DFT results

With HSE06 on r2SCAN geometries, we obtain for the negative Frank partial dislocation in gallium(III) arsenide (#216) (Burgers vector b = 1/3⟨111⟩, dislocation line ∥ ⟨110⟩, stacking fault plane (111), most stable core found, periodic dipole array, core–core distance 18 Å) (remark: this method missed its lab check) a highest filled level above the bulk valence band (over both cores, with a bulk gap of 1.36 eV) of 0.10 eV and a lowest empty level above the bulk valence band (over both cores, with a bulk gap of 1.36 eV) of 1.22 eV.

Calculations on the Frank partial of vacancy type in Si (Fd-3m) (Burgers vector 1/3⟨111⟩, line along ⟨110⟩, fault plane (111), core structure: 5/7 ring, with every atom fourfold, dipole array with cores 16 Å apart) with dielectric-dependent r2SCAN hybrid on r2SCAN geometries (remark: the same calculation in HSE06 missed its lab check) yield a highest filled level above the bulk valence band (with a bulk gap of 1.14 eV) of 0.16 eV and a lowest empty level above the bulk valence band (with a bulk gap of 1.14 eV) of 0.90 eV.

With HSE06 on r2SCAN geometries, we obtain for the screw-oriented perfect dislocation in indium(III) arsenide (#216) (1/2⟨110⟩ dislocation, line along ⟨110⟩, most stable core structure found, dipole array with a core–core distance of 21 Å) (remark: this method missed its lab check) a highest filled level above the bulk valence band (with a bulk gap of 0.36 eV) of 0.12 eV and a lowest empty level above the bulk valence band (with a bulk gap of 0.36 eV) of 0.41 eV.

Calculations on the Frank partial of vacancy type in InP (F-43m) (Burgers vector 1/3⟨111⟩, line along ⟨110⟩, fault plane (111), lowest core structure found, dipole array with cores 18 Å apart) with r2SCAN (remark: the same calculation in HSE06 missed its lab check) yield a highest filled level above the bulk valence band (over both cores, with a bulk gap of 1.03 eV) of 0.10 eV and a lowest empty level above the bulk valence band (over both cores, with a bulk gap of 1.03 eV) of 1.04 eV.

Calculations on the negative Frank partial dislocation in aluminum antimonide (#216) (Burgers vector b = 1/3⟨111⟩, dislocation line ∥ ⟨110⟩, stacking fault plane (111), most stable core found, periodic dipole array, core–core distance 18 Å) with r2SCAN (remark: the same calculation in HSE06 missed its lab check) yield a highest filled level above the bulk valence band (over both cores, with a bulk gap of 1.52 eV) of 0.17 eV and a lowest empty level above the bulk valence band (over both cores, with a bulk gap of 1.52 eV) of 1.01 eV.

With r2SCAN, we obtain for the 90-degree Shockley partial in aluminium phosphide (#216) (Burgers vector 1/6⟨112⟩, line along ⟨110⟩, glide plane (111), core structure: glide set, with the single-period reconstruction, dipole array with cores 19 Å apart) (remark: the same calculation in HSE06 missed its lab check; the cell has little or no gap, so it may not be converged; bands overlap or are partly filled) a highest filled level above the bulk valence band (over both cores, with a bulk gap of 1.92 eV) of 1.17 eV and a lowest empty level above the bulk valence band (over both cores, with a bulk gap of 1.92 eV) of 1.16 eV.

Calculations on the 90° Shockley partial in AlAs (F-43m) (Burgers vector 1/6⟨112⟩, line along ⟨110⟩, glide plane (111), core structure: glide set, with the single-period reconstruction, dipole array with cores 20 Å apart) with r2SCAN (remark: the same calculation in HSE06 missed its lab check; the cell has little or no gap, so it may not be converged; bands overlap or are partly filled) yield a highest filled level above the bulk valence band (over both cores, with a bulk gap of 1.81 eV) of 0.71 eV and a lowest empty level above the bulk valence band (over both cores, with a bulk gap of 1.81 eV) of 0.70 eV.

With HSE06 on r2SCAN geometries, we obtain for the 90° basal-plane Shockley partial in zinc(II) oxide (#186) (Burgers vector b = 1/3⟨1-100⟩, dislocation line ∥ ⟨11-20⟩, glide plane (0001), most stable core found, periodic dipole array, core–core distance 15 Å) (remark: this method missed its lab check; the cell has little or no gap, so it may not be converged; an electronic state is unsure; bands overlap or are partly filled) a highest filled level above the bulk valence band (over both cores, with a bulk gap of 2.54 eV) of 1.87 eV and a lowest empty level above the bulk valence band (over both cores, with a bulk gap of 2.54 eV) of 1.86 eV.

Calculations on the pure edge threading dislocation with b = 1/3⟨11-20⟩ in aluminum nitride (#186) (Burgers vector 1/3⟨11-20⟩, line along [0001], glide plane (1-100), core structure: open 10 ring, dipole array with cores 18 Å apart) with HSE06 on r2SCAN geometries (remark: this method missed its lab check) yield a highest filled level above the bulk valence band (with a bulk gap of 5.59 eV) of 1.58 eV and a lowest empty level above the bulk valence band (with a bulk gap of 5.59 eV) of 3.80 eV.

Calculations on the 30-degree Shockley partial in gallium(III) phosphide (#216) (Burgers vector 1/6⟨112⟩, line along ⟨110⟩, glide plane (111), core structure: glide set, with its core atoms paired along the line, dipole array with cores 19 Å apart) with r2SCAN (remark: the same calculation in HSE06 missed its lab check) yield a highest filled level above the bulk valence band (over both cores, with a bulk gap of 1.85 eV) of 0.29 eV and a lowest empty level above the bulk valence band (over both cores, with a bulk gap of 1.85 eV) of 1.47 eV.

With HSE06 on r2SCAN geometries, we obtain for the Frank partial at the edge of an interstitial-type faulted loop in boron phosphide (#216) (Burgers vector b = 1/3⟨111⟩, dislocation line ∥ ⟨110⟩, stacking fault plane (111), most stable core found, periodic dipole array, core–core distance 16 Å) (remark: this method missed its lab check; the cell has little or no gap, so it may not be converged) a highest filled level above the bulk valence band (over both cores, with a bulk gap of 1.96 eV) of 1.24 eV and a lowest empty level above the bulk valence band (over both cores, with a bulk gap of 1.96 eV) of 1.46 eV.

Calculations on the 90-degree Shockley partial in boron nitride (#216) (dislocation with b = 1/6⟨112⟩ lying along ⟨110⟩ in the (111) slip plane, lowest-lying core structure located, periodic dipole model, 12 Å between cores) with r2SCAN (remark: the same calculation in HSE06 missed its lab check) yield a highest filled level above the bulk valence band (over both cores, with a bulk gap of 5.0 eV) of 1.83 eV and a lowest empty level above the bulk valence band (over both cores, with a bulk gap of 5.0 eV) of 2.40 eV.

With dielectric-dependent r2SCAN hybrid on r2SCAN geometries, we obtain for the Frank partial at the edge of an interstitial-type faulted loop in carbon (#227) (Burgers vector 1/3⟨111⟩, line along ⟨110⟩, fault plane (111), core structure: 5/7 ring, with every atom fourfold, dipole array with cores 13 Å apart) (remark: the same calculation in HSE06 missed its lab check) a highest filled level above the bulk valence band (with a bulk gap of 5.59 eV) of 0.14 eV and a lowest empty level above the bulk valence band (with a bulk gap of 5.59 eV) of 4.52 eV.

Calculations on the 30° basal-plane Shockley partial in silicon carbide (#186) (4H polytype, Burgers vector 1/3⟨1-100⟩, line along ⟨11-20⟩, glide plane (0001), core structure: shuffle set, without the glide set's core column, dipole array with cores 17 Å apart) with r2SCAN (remark: the same calculation in HSE06 missed its lab check; the cell has little or no gap, so it may not be converged; bands overlap or are partly filled) yield a highest filled level above the bulk valence band (over both cores, with a bulk gap of 2.61 eV) of 0.93 eV and a lowest empty level above the bulk valence band (over both cores, with a bulk gap of 2.61 eV) of 1.24 eV.

Calculations on the 30° basal-plane Shockley partial in indium(III) nitride (#186) (Burgers vector 1/3⟨1-100⟩, line along ⟨11-20⟩, glide plane (0001), core structure: glide set, unreconstructed, dipole array with cores 17 Å apart) with r2SCAN (remark: the same calculation in HSE06 missed its lab check; the cell has little or no gap, so it may not be converged; bands overlap or are partly filled) yield a highest filled level above the bulk valence band (over both cores, with a bulk gap of 0.08 eV) of 0.78 eV and a lowest empty level above the bulk valence band (over both cores, with a bulk gap of 0.08 eV) of 0.84 eV.

Calculations on the screw-oriented perfect dislocation in boron arsenide (#216) (1/2⟨110⟩ dislocation, line along ⟨110⟩, most stable core structure found, dipole array with a core–core distance of 17 Å) with r2SCAN (remark: the same calculation in HSE06 missed its lab check) yield a highest filled level above the bulk valence band (with a bulk gap of 1.4 eV) of 0.11 eV and a lowest empty level above the bulk valence band (with a bulk gap of 1.4 eV) of 0.91 eV.

With HSE06 on r2SCAN geometries, we obtain for the 90-degree Shockley partial in zinc(II) selenide (#216) (dislocation with b = 1/6⟨112⟩ lying along ⟨110⟩ in the (111) slip plane, lowest-lying core structure located, periodic dipole model, 19 Å between cores) (remark: this method missed its lab check; may be wrong, to judge by measurements) a highest filled level above the bulk valence band (over both cores, with a bulk gap of 2.42 eV) of 1.46 eV and a lowest empty level above the bulk valence band (over both cores, with a bulk gap of 2.42 eV) of 2.09 eV.

Calculations on the perfect screw dislocation in CdTe (F-43m) (Burgers vector 1/2⟨110⟩, line along ⟨110⟩, core structure: shuffle set, in the middle of a six-membered ring, dipole array with cores 23 Å apart) with r2SCAN (remark: the same calculation in HSE06 missed its lab check) yield a highest filled level above the bulk valence band (with a bulk gap of 1.17 eV) of 0.12 eV and a lowest empty level above the bulk valence band (with a bulk gap of 1.17 eV) of 1.07 eV.

Calculations on the perfect 60° dislocation in GaSb (F-43m) (Burgers vector 1/2⟨110⟩, line along ⟨110⟩, glide plane (111), core structure: Ga core: glide set, with a 5/7 ring and a single period; Sb core: glide set, with a 5/7 ring and its core atoms paired along the line, dipole array with cores 21 Å apart) with dielectric-dependent r2SCAN hybrid on r2SCAN geometries (remark: the same calculation in HSE06 missed its lab check) yield a highest filled level above the bulk valence band (over both cores, with a bulk gap of 0.7 eV) of 0.14 eV and a lowest empty level above the bulk valence band (over both cores, with a bulk gap of 0.7 eV) of 0.45 eV.

Calculations on the perfect 60° dislocation in ZnS (F-43m) (Burgers vector 1/2⟨110⟩, line along ⟨110⟩, glide plane (111), core structure: glide set, with a 5/7 ring and a single period, dipole array with cores 19 Å apart) with HSE06 on r2SCAN geometries (remark: this method missed its lab check) yield a highest filled level above the bulk valence band (over both cores, with a bulk gap of 3.38 eV) of 1.56 eV and a lowest empty level above the bulk valence band (over both cores, with a bulk gap of 3.38 eV) of 2.73 eV.

With dielectric-dependent r2SCAN hybrid on r2SCAN geometries, we obtain for the Frank partial of interstitial type in ZnTe (F-43m) (Burgers vector 1/3⟨111⟩, line along ⟨110⟩, fault plane (111), lowest core structure found, dipole array with cores 22 Å apart) (remark: the same calculation in HSE06 missed its lab check) a highest filled level above the bulk valence band (over both cores, with a bulk gap of 2.5 eV) of 0.47 eV and a lowest empty level above the bulk valence band (over both cores, with a bulk gap of 2.5 eV) of 1.95 eV.

Calculations on the screw-oriented perfect dislocation in germanium (#227) (Burgers vector 1/2⟨110⟩, line along ⟨110⟩, core structure: shuffle set, in the middle of a six-membered ring, dipole array with cores 19 Å apart) with r2SCAN (remark: the same calculation in HSE06 missed its lab check; the cell has little or no gap, so it may not be converged; bands overlap or are partly filled) yield a highest filled level above the bulk valence band (with a bulk gap of 0.34 eV) of 0.09 eV and a lowest empty level above the bulk valence band (with a bulk gap of 0.34 eV) of 0.08 eV.